Computed values

r²SCAN predicts that PtAg$_3$Zn$_4$(110) surface [P4/mmm] (t$_{film}$ = 4.1 Å) has a computed band gap of 0.00 eV.
HSE predicts that Mg2Cd2Te3Se [C2] has a computed band gap of 2.27 eV.
TASK predicts that a freestanding sheet of SbSeCl [P3m1] (4L) has a computed band gap of 0.00 eV.
MS1 predicts that ScZrTiAl(100) surface [P4/nmm] (t$_{film}$ = 6.2 Å) has a computed band gap of 0.00 eV.